First-principles data

Ga3Pt2Sc3(10-10) surface (P-62m, #189), 18.3 Å thick film
functional: DFT-PBEsol
N(E) within ~0.2 eV of E_F: 0.592 states/eV per atom

Ba2CN2Br2 (C2/m)
functional: DFT-r2SCAN
lattice constant a: 10.37 Å
b lattice parameter: 4.678 Å
c lattice constant: 7.774 Å
ρ_calc: 4.203 g cm⁻³
⟨d_NN⟩: 2.265 Å
interaxial angle β in the conventional cell: 96.36 degrees

VTaSi(001) surface (Pnma, #62), 7.8 Å thick film
functional: DFT (LDA)
remark: doubtful: it includes the strain energy of another functional's geometry
surface energy σ: 3.3 J/m2

Al2ScLa (P4/mmm, #123)
functional: AM05
E_f: -0.4 eV atom⁻¹

SnGeO3 (P21/c, #14)
functional: DFT-r2SCAN
computed E_g: 2.3 eV

In2Sc3Y2N7 (R3m, #160), substitutional sulfur on the nitrogen site (S_N) (site 3 of 7), sublattice concentration 1/21
functional: SevenNet-l3i5 (machine-learned potential)
substitutional energy: 0.2 eV

MoNb2N3 (P-6m2, #187), neutral missing molybdenum atom (v_Mo), 48-atom supercell
functional: HISS
N(E) within ~0.4 eV of E_F: 0.210 states/eV per atom

Pd2GeSi (P21), (100) surface, 9.8 Å film
functional: DFT-PBEsol
surface energy σ: 0.8 J/m2

Cr2WTa(110) surface (Fm-3m, #225), 8.6 Å thick film
functional: HSE03+SOC
remark: doubtful: it includes the strain energy of another functional's geometry
surface energy σ: 3.4 J/m2

A15 niobium-tin, substitutional silicon on the tin site (Si_Sn), sublattice concentration 1/8
functional: MS2
remark: doubtful: it includes the strain energy of another functional's geometry
substitutional energy: -0.1 eV

Al6PtRh5 (Cmmm, #65)
functional: DFT (LDA)
N(E) within ~0.4 eV of E_F: 0.327 states/eV per atom

SnAu5(10-10) surface (R32, #155), 8.8 Å thick film
functional: DFT-r2SCAN
remark: doubtful: it includes the strain energy of another functional's geometry
surface energy σ: 0.7 J/m2